Within r2SCAN+rVV10//rev-vdW-DF2, the reaction MoH2Cp2(g) + 10 O2(g) → Mo(s) + 10 CO2(g) + 6 H2(g) (remark: this method missed its lab check, putting depositions too far uphill) is found to have a reaction energy (electronic) of -39.61 eV, a ΔG at 200 °C with each gas at 1 bar of -42.85 eV, a ΔG at 300 °C with each gas at 1 bar of -43.41 eV and a ΔG at 400 °C with each gas at 1 bar of -43.98 eV.
the reaction Ru(EtCp)(dmpd)(g) + 4 H2(g) → Ru(s) + 7 C2H4(g) (dmpd: 2,4-dimethylpentadienyl) was studied in RPBE//rev-vdW-DF2 (remark: this method missed its lab check, putting depositions too far uphill), where its reaction energy (electronic) equals 0.84 eV, its ΔG at 200 °C with each gas at 1 bar equals -1.23 eV, its ΔG at 300 °C with each gas at 1 bar equals -1.73 eV and its ΔG at 400 °C with each gas at 1 bar equals -2.20 eV.
the reaction Rh(C2H4)2(acac)(g) + 23/2 O3(g) → Rh(s) + 2 C2H4(g) + 5 CO2(g) + 23/2 O2(g) + 7/2 H2O(g) (acac: acetylacetonate) was studied in optB88-vdW//rev-vdW-DF2 (remark: this method missed its lab check, putting depositions too far uphill), where its reaction energy (electronic) equals -38.96 eV, its ΔG at 200 °C with each gas at 1 bar equals -45.52 eV, its ΔG at 300 °C with each gas at 1 bar equals -46.90 eV and its ΔG at 400 °C with each gas at 1 bar equals -48.24 eV.